Simulation summary

The reaction O-H* + Sb(NMe2)3 → O-Sb(NMe2)2* + HNMe2 (first ligand exchange) on alpha-cristobalite SiO2 (101) surface, single silanol coverage 4.9 /nm² (surface cell area 1.63 nm²) was studied in rev-vdW-DF2//r2SCAN+rVV10 (remark: not checked against measurements), where its E_ads of the unreacted molecule (negative = bound) equals -0.97 eV, its energy of reaction between isolated reactants and isolated products equals -1.10 eV, its energy of reaction from isolated reactants to adsorbed products, before any product desorbs equals -1.07 eV and its energy of desorption of the gaseous product equals -0.03 eV.